{"compound": "Bi₂Sb₂STeSe₄", "space_group": "Cm", "method": "PBE+D3(BJ)", "theoretical density [g/cm³]": 6.790, "⟨dNN⟩ [Å]": 2.861, "a [Å]": 19.27, "cell parameter along the b axis [Å]": 4.094, "c-axis length [Å]": 7.093, "lattice angle β of the conventional cell [deg]": 96.52}
{"compound": "ordered CaSe₀.₅S₀.₅", "space_group": "P4/mmm", "method": "PBEsol", "theoretical density [g/cm³]": 3.338, "⟨dNN⟩ [Å]": 2.875, "average distance from S to its 6 nearest neighbors [Å]": 2.875, "average distance from Se to its 6 nearest neighbors [Å]": 2.875}
{"compound": "Co3NiHfZrSi4", "space_group": "P2", "method": "PBEsol", "theoretical density [g/cm³]": 7.816, "⟨dNN⟩ [Å]": 2.345, "a [Å]": 5.232, "cell parameter along the b axis [Å]": 5.233, "c-axis length [Å]": 5.459, "lattice angle β of the conventional cell [deg]": 118.6}
{"compound": "Na₂CdSiO₄", "space_group": "Pmm2", "method": "PBEsol", "theoretical density [g/cm³]": 4.768, "⟨dNN⟩ [Å]": 2.022, "a [Å]": 2.828, "cell parameter along the b axis [Å]": 4.152, "c-axis length [Å]": 7.429, "average distance from Na to its 4 nearest neighbors [Å]": 2.283}
{"compound": "Li4Sc2TaNbS8", "space_group": "C2/m", "method": "PBE", "theoretical density [g/cm³]": 3.968, "⟨dNN⟩ [Å]": 2.539, "a [Å]": 12.29, "cell parameter along the b axis [Å]": 7.000, "c-axis length [Å]": 8.785, "lattice angle β of the conventional cell [deg]": 134.1}
{"compound": "Cu₄Zr₃Pd", "space_group": "Im3̄m", "method": "PBEsol", "theoretical density [g/cm³]": 8.334, "⟨dNN⟩ [Å]": 2.738, "a [Å]": 6.323, "average distance from Zr to its 8 nearest neighbors [Å]": 2.738, "average distance from Pd to its 8 nearest neighbors [Å]": 2.738}
{"compound": "K", "space_group": "Fm-3m", "experiment": "K (bcc, Im-3m): density 0.86 g/cm³", "method": "PBEsol", "theoretical density [g/cm³]": 0.915}
{"compound": "Cd₅Hg₃SSeTe₆", "space_group": "P1", "method": "r2SCAN", "theoretical density [g/cm³]": 6.380, "⟨dNN⟩ [Å]": 2.723, "a [Å]": 6.405, "cell parameter along the b axis [Å]": 9.102, "c-axis length [Å]": 9.109, "average distance from Cd to its 4 nearest neighbors [Å]": 2.775}
{"compound": "ordered SnSe₀.₅S₁.₅", "space_group": "R3̄m", "method": "PBE", "theoretical density [g/cm³]": 4.506, "⟨dNN⟩ [Å]": 2.628, "a [Å]": 7.612, "c-axis length [Å]": 18.18, "average distance from S to its 3 nearest neighbors [Å]": 2.610, "average distance from Se to its 3 nearest neighbors [Å]": 2.729}
{"compound": "Al₆Sb₅As", "space_group": "P31m", "method": "PBEsol", "theoretical density [g/cm³]": 4.158, "⟨dNN⟩ [Å]": 2.584, "a [Å]": 7.430, "c-axis length [Å]": 7.063, "average distance from Sb to its 4 nearest neighbors [Å]": 2.666, "average distance from As to its 4 nearest neighbors [Å]": 2.486}
{"compound": "NiPd₂Sb₄", "space_group": "Cm", "method": "PBEsol", "theoretical density [g/cm³]": 8.875, "⟨dNN⟩ [Å]": 2.653, "a [Å]": 12.68, "cell parameter along the b axis [Å]": 4.083, "c-axis length [Å]": 5.741, "lattice angle β of the conventional cell [deg]": 107.2}
{"compound": "Li₄Zn₄AsP₃", "space_group": "P4̄3m", "method": "PBE", "theoretical density [g/cm³]": 3.881, "⟨dNN⟩ [Å]": 2.506, "a [Å]": 5.805, "average distance from P to its 8 nearest neighbors [Å]": 2.503, "average distance from As to its 8 nearest neighbors [Å]": 2.546}
{"compound": "Ta₄BC", "space_group": "I422", "method": "r2SCAN", "theoretical density [g/cm³]": 15.63, "⟨dNN⟩ [Å]": 2.441, "average distance from B to its 10 nearest neighbors [Å]": 2.446, "average distance from C to its 10 nearest neighbors [Å]": 2.446}
{"compound": "HfSTe", "space_group": "P1̄", "method": "r2SCAN+D3(BJ)", "theoretical density [g/cm³]": 6.979, "⟨dNN⟩ [Å]": 2.643, "average distance from Te to its 3 nearest neighbors [Å]": 2.892}
{"compound": "Ge₂SnSi₃N₈", "space_group": "Pm", "method": "PBEsol", "theoretical density [g/cm³]": 4.586, "⟨dNN⟩ [Å]": 1.784, "a [Å]": 7.812, "cell parameter along the b axis [Å]": 3.046, "c-axis length [Å]": 7.945, "lattice angle β of the conventional cell [deg]": 118.2}
{"compound": "ScIn4AlN6", "space_group": "Pm", "method": "r2SCAN", "theoretical density [g/cm³]": 7.219, "⟨dNN⟩ [Å]": 2.216, "a [Å]": 5.574, "cell parameter along the b axis [Å]": 3.223, "c-axis length [Å]": 7.879, "lattice angle β of the conventional cell [deg]": 90.03}